compound & symmetry & system & functional & remark & result \\
\hline
rhombohedral Bi$_2$AsTe & #166 & neutral helium interstitial ($\mathrm{He_{i}}$), periodic cell with 32 atoms & rMS-RPBEl & - & near-Fermi-level density of states (DOS, window half-width ≈ 0.4 eV) 0.512 states/eV per atom \\
cubic Rh$_7$Co & #225 & iridium-on-rhodium substitution (IrRh) (next to 12 Rh), 1-in-28 replacement & HSE12s & not the ground state & near-Fermi-level density of states (DOS, window half-width ≈ 0.4 eV) 0.693 states/eV per atom; spin polarization P close to the Fermi level -0.75 %; total spin magnetic moment of the cell 13.61 μ_B; maximum site-projected spin moment 2.667 μ_B \\
monoclinic Hf$_2$Pt$_3$Se$_5$Te$_5$ & #8 & - & LDA & - & near-Fermi-level density of states (DOS, window half-width ≈ 0.4 eV) 0.322 states/eV per atom \\
tetragonal VRu$_4$Ge$_3$ & #139 & - & LDA & - & near-Fermi-level density of states (DOS, window half-width ≈ 0.4 eV) 0.616 states/eV per atom; spin polarization P close to the Fermi level 42.10 %; maximum site-projected spin moment 0.745 μ_B \\
monoclinic VCr$_3$Mo$_2$Ge$_2$ & #5 & - & HSE06 & - & near-Fermi-level density of states (DOS, window half-width ≈ 0.4 eV) 0.464 states/eV per atom \\
rock-salt cerium monoxide & - & neutral hydrogen interstitial ($\mathrm{H_{i}}$), periodic cell with 32 atoms & PBEsol & - & near-Fermi-level density of states (DOS, window half-width ≈ 0.4 eV) 2.458 states/eV per atom \\
Mo3N2 & C2/c & neutral Mo vacancy, 30-atom cell & r2SCAN & - & near-Fermi-level density of states (DOS, window half-width ≈ 0.4 eV) 0.538 states/eV per atom \\
monoclinic Mg$_3$RhZn$_8$ & #8 & - & r2SCAN & - & near-Fermi-level density of states (DOS, window half-width ≈ 0.4 eV) 0.223 states/eV per atom \\